At the HSE06 level, Sb substituting for Bi in BiVO4 (C2) (1 in 4) shows a lattice parameter along the a axis of 7.936 Å, a lattice parameter b of 5.802 Å, a lattice constant c of 5.330 Å, an average distance from the dopant site to its 4 nearest neighbors of 2.094 Å and a relative variation of the volume per atom of 2.170 %.

At the r2SCAN level, sulfur-site chlorine (Cl_S) (site 3 of 3) in AgHg2BS4 (Pmn2_1, No. 31) (on 1 of 16 sublattice sites) shows a lattice parameter along the a axis of 7.939 Å, a lattice parameter b of 6.655 Å, a lattice constant c of 6.517 Å, a ⟨dNN⟩ at the dopant site of 1.906 Å and a relative variation of the volume per atom of 3.344 %.